Calculated properties

Q: What does DFT-PBE give for CuAgCo (P3m1) (remark: not the ground state)?
A: The net magnetic moment is 0.5 μB/atom.